Calculated properties

With MACE-MPA-0 (machine-learned potential), we obtain for Fe$_2$Li$_2$NbSn$_2$Ta (P$\bar{4}$m2) (1 + 1 superlattice) a bulk modulus of 176 GPa.
With WC, we obtain for ordered Mg$_{0.5}$Zn$_{0.5}$Se (Cmmm) (1 + 1 superlattice) a calculated band gap of 1.7 eV.
With HSE, we obtain for RbAgCdSe2 (I-4m2) (remark: doubtful) a hole mass (harmonic mean over directions) of 1.313 m_e.
Calculations on a freestanding sheet of BrLuO (two layers, parallel, Br over Br) with HISS+SOC yield a calculated band gap of 5.4 eV.
With EAM (force field), we obtain for Mo$_2$Ni$_3$Pt$_3$ (R$\bar{3}$m) (1 + 1 superlattice) a bulk modulus of 178 GPa.
With HSE, we obtain for Co$_2$MgNi$_2$Zr (P$\bar{4}$m2) (2 + 2 superlattice) (remark: doubtful: the cells may be in different spin or electronic states, so their differences needn't come from the stated change) a density of states within about 0.4 eV of the Fermi level of 0.398 states/eV per atom, a spin polarisation near the Fermi level of -5.17 % and a largest spin moment on one atom of 1.599 μB.
With GGA-PBEsol, we obtain for AgIn$_2$Ni (P$\bar{6}$m2) an elastic Debye temperature of 187.6 K.
With PBEsol+DMFT, we obtain for Co$_4$Ir (I4/m) a largest lasting moment of a d shell in the paramagnet of 0.480 μB, a largest instantaneous moment of a d shell of 1.558 μB and a mass enhancement of the quasiparticles of 1.776.
Calculations on NiPtZn6 (P4/nmm) (2 + 2 superlattice) with GGA-PBEsol yield a formation energy of -0.3 eV/atom.
With HSE, we obtain for Mg$_2$SSe$_3$Zn$_2$ (Cm) a calculated band gap of 2.9 eV.
With optPBE-vdW, we obtain for Ge$_2$LuMn$_2$Ru$_2$ScSi$_2$ (P2) (2 + 2 superlattice) (remark: doubtful: it includes the strain energy of another functional's geometry) a formation energy of -0.5 eV/atom.
With rMS-RPBEl, we obtain for ScCu2Ag2Sn (P-4m2) (2 + 2 superlattice) (remark: doubtful: it includes the strain energy of another functional's geometry) a formation energy of -0.2 eV/atom.
With r²SCAN, we obtain for ordered IrSn$_{0.5}$Ge$_{0.5}$ (P$\bar{3}$m1) (2 + 2 superlattice) a volume of 18 Å³/atom.
Calculations on PbSnSSe (Cm) with r2SCAN+rVV10 yield a lattice constant a of 14.52 Å, a lattice constant b of 4.155 Å, a lattice constant c of 8.781 Å, a density of 6.786 g/cm³, a mean distance to the nearest neighbour of 2.700 Å and a β of the conventional cell of 126.2 °.
With PET-MAD-S 1.6 (machine-learned potential), we obtain for Ge$_2$PoSSn$_2$Te$_2$ (Cmm2) (2 + 2 superlattice) a formation energy of -0.1 eV/atom.
Calculations on Mo$_3$NbTa$_2$ (R$\bar{3}$m) with GGA-PBEsol yield a formation energy of 0.0 eV/atom.
Calculations on Cs$_6$Se$_5$Te (P31m) with N12-SX yield a calculated band gap of 1.9 eV.
With r²SCAN, we obtain for ZrTaV2Ge2 (P4mm) a density of 9.006 g/cm³, a mean distance to the nearest neighbour of 2.614 Å, a lattice constant a of 3.644 Å, a lattice constant c of 7.211 Å and a mean distance from Zr to its 5 nearest neighbours of 2.714 Å.
Calculations on AsCa$_2$PPb$_2$ (P4mm) with r²SCAN yield an elastic constant C33 of 70.89 GPa, an elastic constant C44 of 19.66 GPa, a Poisson's ratio (Hill average) of 0.273, a longitudinal speed of sound in a polycrystal of 3.551 km/s, a transverse speed of sound in a polycrystal of 1.986 km/s and an elastic Debye temperature of 216.3 K.
With GGA-PBEsol, we obtain for EuAuAs (P63/mmc) a volume of 22 Å³/atom.
With PET-OMat-S (machine-learned potential), we obtain for CsRbCaMgSb2 (Pmm2) (1 + 1 superlattice) a volume of 39 Å³/atom.
Calculations on NbFe2Pt (P4/mmm) with r²SCAN yield a magnetic moment of 0.7 μB/atom.
With r²SCAN, we obtain for Bi$_2$PbZn (P4/mmm) a density of states within about 0.4 eV of the Fermi level of 0.507 states/eV per atom.
With PET-OMAD-S (machine-learned potential), we obtain for Ta3W3Au2 (R32) (1 + 1 superlattice) a formation energy of 0.1 eV/atom.
Calculations on Ba2H2O2BrCl (P3m1) (2 + 2 superlattice) with r2SCAN50 yield a calculated band gap of 8.6 eV.
With SevenNet-0 (machine-learned potential), we obtain for Cu$_2$GaRuSc$_4$ (R$\bar{3}$m) an elastic constant C44 of 21.68 GPa, a Poisson's ratio (Hill average) of 0.394, a longitudinal speed of sound in a polycrystal of 4.824 km/s, a transverse speed of sound in a polycrystal of 2.018 km/s and an elastic Debye temperature of 261.3 K.
With r²SCAN, we obtain for Cu$_2$Hf$_2$P$_2$SiSn (P$\bar{4}$m2) a volume of 16 Å³/atom.
When CMoV (hexagonal) is measured, the band gap is 0 eV (a metal, no gap). Calculations on CMoV (P$\bar{3}$m1) (2 + 2 superlattice) with rev-vdW-DF2 yield a calculated band gap of 0.0 eV.
With GGA-PBEsol, we obtain for AgCs$_3$CuI (Pmma) (2 + 2 superlattice) a volume of 42 Å³/atom.
Calculations on ordered Ba$_{0.5}$Sr$_{0.5}$C$_2$ (C2/m) (2 + 2 superlattice) with r²SCAN yield an electron effective mass of 0.56 m_e.
Calculations on BaNi$_2$S$_6$Sr (P$\bar{3}$m1) (2 + 2 superlattice) with MACE-MPA-0 (machine-learned potential) yield a formation energy of -0.9 eV/atom.
With PET-OMat-S (machine-learned potential), we obtain for BiBrSr$_2$ (R$\bar{3}$m) a volume of 39 Å³/atom.